crystal & space group & case & method & remark & total magnetisation (charge state +1) [μ_B] \\
\hline
HfO2 & Pca21 & Al on Hf's site next to La on Hf's site & hybrid DFT (HSE06) & the host may rearrange around Al_Hf–La_Hf(+1) & 1 \\